Computed values

r2SCAN meta-GGA run on m-HfO2, Hf-site W, net charge +2 e finished: d(W–O) for the 4th nearest O atom = 2.01 Å, spring constant along the line from tungsten to the 4th closest oxygen atom = 6.9 eV/Å², d(W–O) for the 5th nearest O atom = 2.03 Å, spring constant along the line from tungsten to the 5th closest oxygen atom = 5.1 eV/Å², d(W–O) for the 6th nearest O atom = 2.14 Å, spring constant along the line from tungsten to the 6th closest oxygen atom = 1.6 eV/Å²